{"compound": "the reaction CHCHC(CCH)CHC* → CHCC(CH)CHC* + CH* on Ru(10-15)", "method": "harmonic transition-state theory on optB88-vdW//rev-vdW-DF2", "remark": "the same calculation in rev-vdW-DF2 missed its lab check on barriers", "log10(kf/s⁻¹) at 200 °C": 0.7, "log10(kf/s⁻¹) at 300 °C": 2.9, "log10(kf/s⁻¹) at 400 °C": 4.5, "common logarithm of the rate constant of the back reaction in s⁻¹ per site, at 300 °C and unit coverages": 2.4}
{"compound": "β-Si3N4", "space_group": "P63/m", "system": "C on N's site next to C on N's site, charge -1, spin 1/2, on the N site with 3 Si at a mean 1.73 Å and the N site with 3 Si at a mean 1.73 Å, about C3h symmetry, nucleus: N with 3 Si at 1.74 Å, 3.0 Å from the atom with the most spin, mean of 2 alike", "method": "HSE", "remark": "this charge is never the stable one", "l = 1 component of the spin population in the atom's PAW sphere [electrons]": 0.016}
{"compound": "reaction H2O2 + SiCl(SiH3)3 → HCl + Si(OOH)(SiH3)3 in aqueous solution", "system": "1 molar in pure water, molecules treated as undissociated, explicit solvent omitted", "method": "ωB97M-V/SMD//B3LYP-D4", "remark": "checked against only a few measurements", "Gibbs free energy of reaction at 25 °C [kJ mol⁻¹]": 35.7, "ΔE_rxn (electronic) [kJ mol⁻¹]": 38.4}
{"compound": "amorphous Ga-Zn-O with Ga:Zn = 5:1", "system": "Ga atom (bonded to 5 O; to 4 O without the defect; 3.09 Å from the defect) at interstitial H (charge +1; as a hydroxyl; nearest metals Ga at 2.3 Å, Ga at 2.4 Å, Ga at 2.5 Å, Ga at 2.5 Å and Ga at 3.1 Å)", "method": "r²SCAN", "remark": "not checked against measurements; a learned potential made the glass; without the cell's charged background, about 0.2 eV higher per unit of positive charge; with the core hole its sign may differ", "initial-state Ga 1s core-level binding energy shift relative to the Ga average in the defect-free film [eV]": 0.13, "initial-state ΔBE(Ga 1s) vs. the same atom without the defect [eV]": -0.06}
{"compound": "slip-type basal fault I2 on (0001) in a random hcp Ru0.917Al0.083 alloy", "system": "in the absence of segregation", "method": "PBEsol on r2SCAN geometries", "remark": "the same calculation in r2SCAN missed its lab check", "SFE [mJ/m²]": 439}
{"compound": "the gas-phase dissociative ionization e⁻ + HfBr(NMe2)2 → Hf(NMe2)2 + Br⁺ + 2 e⁻", "method": "r2SCAN-D4//ωB97X-D3(BJ)", "remark": "not checked against measurements", "thermochemical threshold at 0 K [eV]": 16.76}
{"compound": "Pb substitutional at the Sn site of freestanding single-layer 1T-SnS2", "method": "HSE", "remark": "one charge is never the lowest in HSE06 (negative U); a charge is only barely stable; such values missed their lab check", "E(+1/+2) - E_VBM [eV]": 0.40, "E_CBM - E(+1/+2) [eV]": 2.13, "(+2/+1) transition level referenced to vacuum [eV]": -7.05}
{"compound": "surface step Sc(C2H5)Br2* + H* → ScBr2* + C2H6* on the Al/Sc-terminated (111) face of Al3Sc", "method": "r2SCAN+rVV10//rev-vdW-DF2", "remark": "the same calculation in rev-vdW-DF2 missed its lab check; the saddle is only one stage's, and another may be higher; DFT didn't follow the whole path", "E_act vs. separately adsorbed reactants [eV]": 0.77}